ScPtPdNi (Pmmm), neutral nickel antisite on the scandium site, 32-atom cell by r2SCAN => avg. 1NN radial relaxation around the defect (+ outward, − inward) -0.054 angstrom, maximum change in position of a host atom 0.066 angstrom
Mo₆SnSe₈ Chevrel phase, neutral molybdenum-site vacancy, 30-atom cell by r2SCAN => avg. 1NN radial relaxation around the defect (+ outward, − inward) -0.045 angstrom, maximum change in position of a host atom 0.618 angstrom
HfNb₂Ti₃C₆ (C2/m), neutral titanium antisite on the niobium site, 36-atom cell by r2SCAN => avg. 1NN radial relaxation around the defect (+ outward, − inward) -0.018 angstrom, maximum change in position of a host atom 0.020 angstrom
TaSiTe (P4/nmm), neutral silicon-site vacancy, 24-atom cell by r2SCAN+rVV10 => avg. 1NN radial relaxation around the defect (+ outward, − inward) -0.003 angstrom, maximum change in position of a host atom 0.100 angstrom
ordered Ga₀.₂₅Al₀.₇₅Sb (Pmm2), neutral antimony antisite on the aluminum site (site 2 of 2), 32-atom cell by r2SCAN => avg. 1NN radial relaxation around the defect (+ outward, − inward) 0.269 angstrom, maximum change in position of a host atom 0.280 angstrom
Ca3LaAu4 (Im-3m), neutral La-on-Au antisite, 32-atom cell by r2SCAN => avg. 1NN radial relaxation around the defect (+ outward, − inward) 0.192 angstrom, maximum change in position of a host atom 0.247 angstrom
Pb₂CdTe₃ (Immm), neutral tellurium antisite on the lead site, 30-atom cell by r2SCAN => avg. 1NN radial relaxation around the defect (+ outward, − inward) -0.021 angstrom, maximum change in position of a host atom 0.213 angstrom
cubic perovskite MgTlF₃, neutral thallium-site vacancy, 40-atom cell by r2SCAN => avg. 1NN radial relaxation around the defect (+ outward, − inward) 0.056 angstrom, maximum change in position of a host atom 0.056 angstrom
Ba₂Sn₃S₈ (C2/m), neutral tin-site vacancy (site 2 of 2), 26-atom cell by HSE06 => avg. 1NN radial relaxation around the defect (+ outward, − inward) 0.123 angstrom, maximum change in position of a host atom 1.057 angstrom
Hf₄Ta₂Al₃C₃ (C2/c), neutral aluminum-site vacancy (site 1 of 2), 24-atom cell by r2SCAN => avg. 1NN radial relaxation around the defect (+ outward, − inward) -0.065 angstrom, maximum change in position of a host atom 0.209 angstrom
YInSe3 (R3c), neutral Se vacancy, 30-atom cell by HSE06 => avg. 1NN radial relaxation around the defect (+ outward, − inward) -0.079 angstrom, maximum change in position of a host atom 0.949 angstrom
Ag₂CuSnSe₄ (I-42m), neutral copper antisite on the silver site, 32-atom cell by r2SCAN => avg. 1NN radial relaxation around the defect (+ outward, − inward) -0.188 angstrom, maximum change in position of a host atom 0.190 angstrom